- orthorhombic Pt2Ag2MgPb in Imm2, no. 44: GGA-PBE (remark: doubtful: it includes the strain energy of another functional's geometry) ΔE_mix vs. Imma PtAgPb and Imma PtAgMg -4.846 meV atom⁻¹